{"formula": "cubic Zr2TcRu", "sg": "No. 225", "xc": "r2SCAN", "ΔH_f [eV/atom]": -0.59}
{"formula": "Rb3W2I9", "sg": "R3m", "xc": "r2SCAN+rVV10", "ΔH_f [eV/atom]": -0.78}